- rhombohedral LiMnP in #166: r²SCAN highest magnetic moment on any atom 3.88 Bohr magnetons, μ_0M_s 0.00 T, FM stabilisation energy against the most favourable competing order -400 meV per magnetic atom
- tetragonal PmUSn3 in #115: r²SCAN (remark: 4f moments left out) highest magnetic moment on any atom 2.53 Bohr magnetons, μ_0M_s 0.00 T, absolute DOS spin polarization at EF 0.00 %, FM stabilisation energy against the most favourable competing order -30 meV per magnetic atom
- TaMoMn4Al2 in P4/mmm: r²SCAN highest magnetic moment on any atom 3.25 Bohr magnetons, μ_0M_s 1.03 T, absolute DOS spin polarization at EF 10 %, FM stabilisation energy against the most favourable competing order 110 meV per magnetic atom
- hexagonal TiNb4S8 in #194: r²SCAN highest magnetic moment on any atom 0.39 Bohr magnetons, μ_0M_s 0.01 T, absolute DOS spin polarization at EF 67 %, FM stabilisation energy against the most favourable competing order 15 meV per magnetic atom
- rhombohedral Mn2Rh2S5 in #160: r²SCAN+rVV10 highest magnetic moment on any atom 4.19 Bohr magnetons, FM stabilisation energy against the most favourable competing order -93 meV per magnetic atom
- tetragonal Mg8VO9 in #139: r²SCAN highest magnetic moment on any atom 2.11 Bohr magnetons, μ_0M_s 0.00 T, FM stabilisation energy against the most favourable competing order -269 meV per magnetic atom
- triclinic NdFeTe3 in #2: r²SCAN+rVV10 (remark: 4f moments left out) highest magnetic moment on any atom 3.20 Bohr magnetons, μ_0M_s 0.00 T, absolute DOS spin polarization at EF 0.00 %, FM stabilisation energy against the most favourable competing order -18 meV per magnetic atom
- RuRe2O6 in P42/mnm: r²SCAN highest magnetic moment on any atom 0.40 Bohr magnetons, μ_0M_s 0.00 T, absolute DOS spin polarization at EF 0.00 %, FM stabilisation energy against the most favourable competing order -16 meV per magnetic atom